Computed values

| Compound | Functional | Remark | Result |
|---|---|---|---|
| non-crystalline Te-As-Ge (39 at.% As and 8 at.% Ge, balance Te) | r2SCAN with HSE06's shift | a learned potential made the glass | n at 1550 nm 4.031 |
| non-crystalline Ge-Se-Sb-Te (27 at.% Se, 26 at.% Sb and 18 at.% Te, balance Ge) | r2SCAN with HSE06's shift | a learned potential made the glass | n at 1550 nm 4.505 |
| non-crystalline Te-Se-Ge (18 at.% Se and 5 at.% Ge, balance Te) | r2SCAN+rVV10 | a learned potential made the glass | ρ 5.489 g/cc; tensile modulus 17.7 GPa; mean coordination number 2.25; average bond length 2.723 angstrom; formation energy per atom (E_form) 0.0815 eV/atom |
| non-crystalline Si₀.₂₈₉C₀.₃₇₃N₀.₃₃₇:H (17 at.% H, 2.138 g/cc) | r2SCAN | a learned potential made the glass | zero-frequency dielectric constant 7.76 |
| non-crystalline zirconium lead lanthanum tellurium oxide (Zr₀.₂₉Pb₀.₂₁La₀.₁₉Te₀.₃₁O₁.₆₉₅) | r2SCAN+rVV10 | a learned potential made the glass | ρ 5.936 g/cc; tensile modulus 52.8 GPa; average cation coordination 5.26; average bond length 2.232 angstrom; formation energy per atom (E_form) -2.44 eV/atom |
| amorphous Si75Ta25 oxide | HSE06 | a learned potential made the glass | computed Eg including tail states 5.36 eV |
| non-crystalline Si-Ti-Te-O (cation ratio Si:Ti:Te = 31:11:58) | r2SCAN+rVV10 | a learned potential made the glass | ρ 4.534 g/cc; tensile modulus 52.3 GPa; average cation coordination 4.12; average bond length 1.847 angstrom; formation energy per atom (E_form) -1.90 eV/atom |
| non-crystalline tantalum aluminum oxide (Ta₀.₅₂Al₀.₄₈O₂.₀₂) | r2SCAN | a learned potential made the glass | zero-frequency dielectric constant 12.7 |
| glassy LaZrHfOxNy (La:Zr:Hf = 40:40:20, O:N = 93:7) | r2SCAN | a learned potential made the glass | zero-frequency dielectric constant 22.7 |
| non-crystalline ITZO (In:Zn:Sn = 69:23:8) | r2SCAN+rVV10 | a learned potential made the glass | ρ 6.589 g/cc; tensile modulus 102 GPa; average cation coordination 5.33; average bond length 2.123 angstrom; formation energy per atom (E_form) -1.72 eV/atom |
| non-crystalline BSiON (21.9 at.% B, 19.5 at.% Si, 32.2 at.% O and 26.4 at.% N) | r2SCAN+rVV10 | a learned potential made the glass | ρ 2.275 g/cc; tensile modulus 95.7 GPa; average cation coordination 3.42; average bond length 1.560 angstrom; formation energy per atom (E_form) -1.87 eV/atom |
| non-crystalline In-W-Hf-O (cation ratio In:W:Hf = 85:8:7) | r2SCAN+rVV10 | a learned potential made the glass | ρ 7.108 g/cc; tensile modulus 93.0 GPa; average cation coordination 5.74; average bond length 2.137 angstrom; formation energy per atom (E_form) -1.99 eV/atom |
| non-crystalline silicon aluminum magnesium phosphorus oxide (Si₀.₆Al₀.₂₈Mg₀.₀₆P₀.₀₆O₁.₈₃) | r2SCAN | a learned potential made the glass | zero-frequency dielectric constant 4.45 |
| amorphous As29Ge29Se42 | r2SCAN with HSE06's shift | a learned potential made the glass; this method failed a lab check: Tauc gap, between like materials | computed Tauc optical gap 1.09 eV |
| non-crystalline zirconium silicon yttrium oxide (Zr₀.₄₃Si₀.₂₉Y₀.₂₈O₁.₈₆) | r2SCAN+rVV10 | a learned potential made the glass | ρ 4.534 g/cc; tensile modulus 112 GPa; average cation coordination 5.78; average bond length 2.092 angstrom; formation energy per atom (E_form) -3.51 eV/atom |
| non-crystalline Si₀.₁₇₅C₀.₈₂₅:H (37 at.% H, 1.723 g/cc) | r2SCAN+rVV10 | a learned potential made the glass | tensile modulus 80.3 GPa; mean coordination number 3.45; average bond length 1.654 angstrom; formation energy per atom (E_form) 0.168 eV/atom; pressure 1.4 GPa |